DFT results

[r2SCAN meta-GGA] Ni6Ga4AlIn in No. 139: calculated band gap = 0.00 eV
[HSE06 hybrid DFT] BaRh2GeAs in No. 107, under biaxial strain of +3% in the (001) plane: calculated band gap = 0.00 eV
[HSE03] Ti3C2N in Immm: atomic volume = 9.7 Å3/atom
[PET-OMAD-S (machine-learned potential)] Ga3PAsBi in No. 44: atomic volume = 24.4 Å3/atom
[SG4] CaMgZn2Al in No. 119: formation energy per atom = -0.18 eV per atom
[DFT (PBEsol)] KAu2SbSe4 in No. 121, with the lattice vectors of KAg2SbSe4: lowest zone-center optical phonon frequency (negative if imaginary) = -47.05 1/cm
[HSE06 hybrid DFT] Sc2SnSe4 in Fd-3m: calculated band gap = 1.23 eV
[PET-MAD-S 1.6 (machine-learned potential)] ScCu3AuSn in R3m (remark: doubtful: the cell and its end members may not have kept one structure): formation energy referenced to the F-43m phases of ScCu4Sn and ScAu4Sn = -33.93 meV atom⁻¹